First-principles data

Compound; Symmetry; System; Method; Remark; log₁₀(N_vac/N_host) for a trapped S fraction of 0.5 at T = 100 °C; log₁₀(N_vac/N_host) for a trapped S fraction of 0.5 at T = 400 °C; log₁₀(N_vac/N_host) for a trapped S fraction of 0.5 at T = 800 °C
Al3 Ru2; I4/mmm; S bound to the Ru vacancy; PBEsol on rescaled r²SCAN geometries; not checked against measurements; -45.8; -25.7; -16.4